Computed values

crystal, symmetry, method, result
Rb11O5Br, C2/m, r2SCAN+rVV10, density-of-states mass of conduction electrons 0.44 m0; effective density of states in the conduction band at room temperature 7.4e+18 per cm³; energy difference between the first and second conduction bands 1.82 eV; mh* 2.7 m0; hole density-of-states effective mass 4.9 m0; valence band effective density of states Nv at room temperature 2.7e+20 per cm³
Li2CaRuCl8, P-1, r2SCAN+rVV10, density-of-states mass of conduction electrons 15 m0; effective density of states in the conduction band at room temperature 1.4e+21 per cm³; energy of the next same-spin conduction band above the lowest conduction band 0.10 eV; mh* 5.7 m0; hole density-of-states effective mass 7.5 m0; valence band effective density of states Nv at room temperature 5.1e+20 per cm³
Ag2SnSiS4, Pmn21, r²SCAN, density-of-states mass of conduction electrons 1.5 m0; effective density of states in the conduction band at room temperature 4.8e+19 per cm³; energy difference between the first and second conduction bands 0.11 eV; mh* 0.64 m0; hole density-of-states effective mass 2.0 m0; valence band effective density of states Nv at room temperature 7.1e+19 per cm³
Ba3PN, P63/mmc, r2SCAN+rVV10, density-of-states mass of conduction electrons 0.74 m0; effective density of states in the conduction band at room temperature 1.6e+19 per cm³; energy difference between the first and second conduction bands 0.00 eV; mh* 0.40 m0; hole density-of-states effective mass 0.40 m0; valence band effective density of states Nv at room temperature 6.4e+18 per cm³
ScUF6, Fm-3m, r2SCAN+U, density-of-states mass of conduction electrons 6.1 m0; effective density of states in the conduction band at room temperature 3.8e+20 per cm³; energy of the next same-spin conduction band above the lowest conduction band 0.00 eV; spin splitting between the conduction band edges 0.13 eV; hole density-of-states effective mass 41 m0; valence band effective density of states Nv at room temperature 6.5e+21 per cm³
K3PdH5, P4/mbm, r²SCAN, density-of-states mass of conduction electrons 1.8 m0; effective density of states in the conduction band at room temperature 6.2e+19 per cm³; energy difference between the first and second conduction bands 0.00 eV; mh* 2.0 m0; hole density-of-states effective mass 1.8 m0; valence band effective density of states Nv at room temperature 6e+19 per cm³
NaTlSe, Pnma, r2SCAN+rVV10, density-of-states mass of conduction electrons 1.2 m0; effective density of states in the conduction band at room temperature 3.5e+19 per cm³; energy difference between the first and second conduction bands 0.00 eV; mh* 0.62 m0; hole density-of-states effective mass 1.0 m0; valence band effective density of states Nv at room temperature 2.6e+19 per cm³
CsScP2Se3S4, C2, r2SCAN+rVV10, density-of-states mass of conduction electrons 0.88 m0; effective density of states in the conduction band at room temperature 2.1e+19 per cm³; energy difference between the first and second conduction bands 0.52 eV; mh* 1.9 m0; hole density-of-states effective mass 3.1 m0; valence band effective density of states Nv at room temperature 1.4e+20 per cm³
Na2LiInSb2, Ibam, r2SCAN+rVV10, density-of-states mass of conduction electrons 0.39 m0; effective density of states in the conduction band at room temperature 6.2e+18 per cm³; energy difference between the first and second conduction bands 1.13 eV; mh* 0.45 m0; hole density-of-states effective mass 0.89 m0; valence band effective density of states Nv at room temperature 2.1e+19 per cm³
K5SbO5, C2, r²SCAN, density-of-states mass of conduction electrons 0.48 m0; effective density of states in the conduction band at room temperature 8.2e+18 per cm³; energy difference between the first and second conduction bands 1.97 eV; mh* 5.2 m0; hole density-of-states effective mass 12 m0; valence band effective density of states Nv at room temperature 1.1e+21 per cm³
C8H15NO2, P-1, r2SCAN+rVV10, density-of-states mass of conduction electrons 7.2 m0; effective density of states in the conduction band at room temperature 4.8e+20 per cm³; energy difference between the first and second conduction bands 0.12 eV; mh* 18 m0; hole density-of-states effective mass 16 m0; valence band effective density of states Nv at room temperature 1.6e+21 per cm³
Ba5Er2Al2ZrO13, P63/mmc, r²SCAN, density-of-states mass of conduction electrons 0.98 m0; effective density of states in the conduction band at room temperature 2.5e+19 per cm³; energy difference between the first and second conduction bands 0.00 eV; mh* 3.1 m0; hole density-of-states effective mass 3.6 m0; valence band effective density of states Nv at room temperature 1.7e+20 per cm³